Calculated properties

formula  case  theory  Seebeck coefficient α for a doping density of 1e+18/cm³ at 600 K [μV/K]  Seebeck coefficient α for a doping density of 1e+19/cm³ at 600 K [μV/K]  Seebeck coefficient α for a doping density of 1e+20/cm³ at 600 K [μV/K]
rhombohedral pyrochlore La3Zn2Sb3O14  conduction-band electrons  HSE06 + SOC  -456  -262  -99